potassium vanadium oxide K2V3O8 [No. 100], (101) slab | r2SCAN+U (remark: perhaps lowered by a distortion) | surface energy 0.65 J/m²